S impurity at the fcc Rh Σ9 (221)[1-10] symmetric tilt GB, interstitial, 2.31 solute atoms/nm²; r2SCAN meta-GGA; shortest S-Rh distance: 2.22 Å; Bader charge of the S solute: -0.35 e; expansion normal to the boundary, relative to the clean one: 0.24 Å